When Ga_Zn in Ba3Sr3AgZn2 (P31m) (1 out of 6) is calculated with DFT (r2SCAN), the DOS within ~0.4 eV of E_F is 1.140 states/eV per atom.
When TaSnS2Se2 (P-3m1) is calculated with revTPSS, the DOS within ~0.4 eV of E_F is 0.296 states/eV per atom.
We ran hybrid DFT (HSE06) on the (101) surface of Cr2Co (I4/mmm) (9.4 Å film) (remark: doubtful: it includes the strain energy of another functional's geometry) and found that its surface energy γ is 3.62 J m-2.
When Sn_Bi (3-fold site) in CaBi2TiO6 (R3) (1 out of 6) is calculated with hybrid DFT (HSE06), the calculated width of the largest electronic gap close to E_F is 1.425 eV, the calculated highest occupied to lowest unoccupied eigenvalue gap is 1.416 eV, the net spin magnetization integrated over the cell is 1 μ_B and the largest atomic spin magnetic moment is 0.389 μ_B.
We ran optB88-vdW on CsHgFCl2 (P21/m) and found that its calculated lowest direct band-gap energy E_dir is 2.566 eV.
When Al_Ga in Ca4GaP (P4/mmm) (25% Al-doped) is calculated with DFT (r2SCAN), the DOS within ~0.4 eV of E_F is 0.405 states/eV per atom.
When a neutral Mo vacancy in W3Mo3Al2 (R32) (32-atom cell) is calculated with DFT (PBEsol), the DOS within ~0.4 eV of E_F is 0.495 states/eV per atom.
We ran DFT (PBEsol) on a neutral Co vacancy (next to 1 Co, 2 Fe, 7 Ni and 2 Pd) in Fe3Co3PdNi9 (Pm) (32-atom cell, from the pure elements) and found that its ΔE_f is 1.31 eV.
When Se_As (next to 3 As and 1 Fe) in FeAs4 (C2/m) (1 out of 24) is calculated with hybrid DFT (HSE06), the calculated width of the largest electronic gap close to E_F is 0.350 eV and the calculated highest occupied to lowest unoccupied eigenvalue gap is 0.000 eV.
When V_Te[0] (site 1 of 8) in MgCd5Hg2Te8 (Pm) (32-site supercell, all Δμ = 0 relative to the elemental phases) is calculated with DFT (LDA) (remark: doubtful: the cell isn't fully relaxed), the ΔE_f is 0.93 eV.
When the (010) face of Y6Rh5Pd (Cmmm) (thickness t = 14.4 Å) is calculated with DFT (r2SCAN), the average nearest-neighbour interatomic distance is 2.896 Å, the vertical distance between the film's topmost and bottommost nuclei is 12.30 Å and the separation of the closest pair of atoms is 2.777 Å.
We ran r²SCAN+D3(BJ) on Cl_Se (next to 2 Ta and 1 W) in TaWS3Se (P1) (1 out of 4) and found that its energy of substitution is -0.99 eV.
We ran r²SCAN+rVV10+SOC on Ba4SnPbBi5 (Pm) and found that its calculated band gap E_g is 0.00 eV.
We ran hybrid DFT (HSE06) on HgP2 (P43212) and found that its ΔE_f is -0.03 eV atom⁻¹.
When Na2NiCrF7 (Imma) is calculated with hybrid DFT (HSE06), the largest atomic spin magnetic moment is 2.401 μ_B.
We ran vdW-DF3-opt1 on V_As[0] (site 1 of 2) in ordered GaAs0.4Sb0.6 (Cm) (30-site supercell, all Δμ = 0 relative to the elemental phases) (remark: doubtful: it includes the strain energy of another functional's geometry) and found that its ΔE_f is 2.66 eV.